Computed values

A neutral missing Sr atom (next to 4 Ag and 3 Ga) in Sr2AgGa (P21/m, #11) (32-site supercell) was studied in hybrid DFT (HSE06), where its electronic density of states near the Fermi level (within about 0.4 eV) equals 0.588 states/eV per atom.
Sc3Ir2CoSn3 (P-62m, #189) was studied in DFT (r2SCAN), where its electronic density of states near the Fermi level (within about 0.4 eV) equals 0.433 states/eV per atom, its spin polarization near E_F equals -8.92 % and its maximum local spin moment equals 0.834 Bohr magnetons.
Within DFT (PBEsol), a neutral missing Au atom (site 5 of 5) in Au5In6Sb4 (P1, #1) (30-site supercell) is found to have an electronic density of states near the Fermi level (within about 0.4 eV) of 0.400 states/eV per atom.
Within r2SCAN+rVV10, Ti3Pt (Pm-3n) is found to have an electronic density of states near the Fermi level (within about 0.4 eV) of 1.143 states/eV per atom.
Within DFT (PBEsol), a neutral Pt vacancy in PtIn6 (P4/mmm) (28-atom cell) is found to have an electronic density of states near the Fermi level (within about 0.4 eV) of 0.469 states/eV per atom.
Within vdW-DF3-opt1, Cu2GeTe3 (Cm, #8) is found to have an electronic density of states near the Fermi level (within about 0.4 eV) of 0.250 states/eV per atom.
P at the Te position in Sc3Sb2Te (P63/mmc, #194) (1 out of 6) was studied in mBEEF, where its electronic density of states near the Fermi level (within about 0.4 eV) equals 0.386 states/eV per atom.
Within HISS, a neutral Ga self-interstitial in In6GaN2As5 (R3m, #160) (42-site supercell) is found to have an electronic density of states near the Fermi level (within about 0.4 eV) of 0.072 states/eV per atom.
Ti3AgAl4 (P2/m, #10) was studied in DFT (LDA), where its electronic density of states near the Fermi level (within about 0.4 eV) equals 0.741 states/eV per atom.
Within HSE12s, Zr4MoIn3 (P4/mmm, #123) is found to have an electronic density of states near the Fermi level (within about 0.4 eV) of 0.529 states/eV per atom.
Within hybrid DFT (HSE06), Zr2PdAu (P4/mmm, #123) is found to have an electronic density of states near the Fermi level (within about 0.4 eV) of 0.827 states/eV per atom.
P substituting for O (site 4 of 8) in HfTa2TiO8 (Cm) (1 in 24) was studied in hybrid DFT (HSE06) (remark: doubtful: the cell isn't fully relaxed), where its electronic density of states near the Fermi level (within about 0.4 eV) equals 0.089 states/eV per atom.
Within hybrid DFT (HSE06), Mo3Ge4Si2 (C2/m, #12) is found to have an electronic density of states near the Fermi level (within about 0.4 eV) of 0.084 states/eV per atom.
Within DFT (r2SCAN), Se substituting for Te in Sc3PTe (P21/m) (1 in 6) is found to have an electronic density of states near the Fermi level (within about 0.4 eV) of 0.738 states/eV per atom.
Within hybrid DFT (HSE06), neutral antisite Mo on the Ir sublattice in ZrTiMoIr (F-43m, #216) (32-site supercell) is found to have an electronic density of states near the Fermi level (within about 0.4 eV) of 0.618 states/eV per atom.
RhNi3Al4 (P4/mmm) was studied in r2SCAN+rVV10, where its electronic density of states near the Fermi level (within about 0.4 eV) equals 0.455 states/eV per atom.
Within hybrid DFT (HSE06), CoCN2 (P63/mmc) is found to have an electronic density of states near the Fermi level (within about 0.4 eV) of 0.252 states/eV per atom.
Within r2SCAN+SOC, La9In3N2 (P-3m1, #164) is found to have an electronic density of states near the Fermi level (within about 0.4 eV) of 0.811 states/eV per atom.
A neutral Sc vacancy (16-fold site) in ScFe3 (R-3m) (36-atom cell) was studied in DFT (r2SCAN), where its electronic density of states near the Fermi level (within about 0.4 eV) equals 0.787 states/eV per atom, its spin polarization near E_F equals -58.23 %, its net spin magnetisation per cell equals 59.46 Bohr magnetons and its maximum local spin moment equals 2.712 Bohr magnetons.
Within DFT (LDA), a neutral Ni vacancy in Hf2RhNiCu2Al2 (P-4m2) (32-atom cell) is found to have an electronic density of states near the Fermi level (within about 0.4 eV) of 0.539 states/eV per atom.
Within optB86b-vdW+U, Gd at the Ta position in alpha-Ta2C (1 out of 18) is found to have an electronic density of states near the Fermi level (within about 0.4 eV) of 0.399 states/eV per atom, a spin polarization near E_F of -4.59 %, a net spin magnetisation per cell of 7.5 Bohr magnetons and a maximum local spin moment of 6.919 Bohr magnetons.
Within r2SCAN+rVV10, a neutral N interstitial in YTe2 (P4/nmm, #129) (24-site supercell) (remark: doubtful) is found to have an electronic density of states near the Fermi level (within about 0.4 eV) of 0.369 states/eV per atom.
Within HLE17, Cl substituting for Se (next to 1 Ti and 2 Zr) in ZrTiSe4 (P2/m) (1 in 16) is found to have an electronic density of states near the Fermi level (within about 0.4 eV) of 0.487 states/eV per atom.
Au substituting for Pt (site 1 of 2) in D024 TiPt3 (P63/mmc) (2.78% Au) was studied in HISS, where its electronic density of states near the Fermi level (within about 0.4 eV) equals 0.238 states/eV per atom.
Within DFT (r2SCAN), Pt3Te8 (R-3, #148) is found to have an electronic density of states near the Fermi level (within about 0.4 eV) of 0.456 states/eV per atom.
Within MVS, vanadium at the Nb position in Nb2Ni7 (C2/m, #12) (with 25% vanadium) is found to have an electronic density of states near the Fermi level (within about 0.4 eV) of 0.935 states/eV per atom.
Within DFT (r2SCAN), ordered YP0.75Sb0.25 (Cmmm, #65) is found to have an electronic density of states near the Fermi level (within about 0.4 eV) of 0.105 states/eV per atom.
Neutral antisite Pt on the Mg sublattice in Mg3Y3PtCuZn (P3, #143) (27-site supercell) was studied in DFT (PBEsol), where its electronic density of states near the Fermi level (within about 0.4 eV) equals 0.752 states/eV per atom.
A neutral missing Pt atom (site 2 of 2) in Ba2Pt3 (C2/c, #15) (30-site supercell) was studied in BEEF-vdW, where its electronic density of states near the Fermi level (within about 0.4 eV) equals 0.389 states/eV per atom.
Bi at the Ni position in δ-Al3Ni2 (P-3m1, #164) (1 out of 12) was studied in mBEEF, where its electronic density of states near the Fermi level (within about 0.4 eV) equals 0.230 states/eV per atom.
Within DFT (r2SCAN), F at the O position (site 2 of 3) in Ba2Ir3O8 (C2/m, #12) (1 out of 16) (remark: doubtful: the average over energy may be far from the value at the Fermi level itself, and can even change the other way) is found to have an electronic density of states near the Fermi level (within about 0.4 eV) of 0.389 states/eV per atom.
A neutral B interstitial in Ba2MoO4 (I4/mmm, #139) (35-site supercell) was studied in DFT (r2SCAN), where its electronic density of states near the Fermi level (within about 0.4 eV) equals 0.357 states/eV per atom.